the reaction MoOCl4* → MoCl4* + O* on Mo(110) precovered with 10.7 O per nm² (1.12 nm² cell) was studied in rev-vdW-DF2 (remark: this method missed its lab check on clean surfaces' barriers; the layer has a lower arrangement that the search missed; the barrier may be far too high, as the path may not begin at the reactant's lowest pose; the layer rearranges into a higher form than its reference, and a lower one may exist), where its E_TS − E(gas-phase reactant) equals -2.11 eV and its ΔE_TS relative to the clean surface (gas-phase reference for both) equals 3.81 eV. the reaction Ru(EtCp)(dmpd)* → Ru(dmpd)* + (EtCp)* on Ru(0001) precovered with 1.3 (EtCp) per nm² (1.59 nm² cell, dmpd: 2,4-dimethylpentadienyl) was studied in RPBE//rev-vdW-DF2 (remark: any barrier to entering the layer is left out; DFT didn't follow the whole path; the saddle is mainly another motion than the bond's breaking), where its E_TS − E(gas-phase reactant) equals 2.53 eV.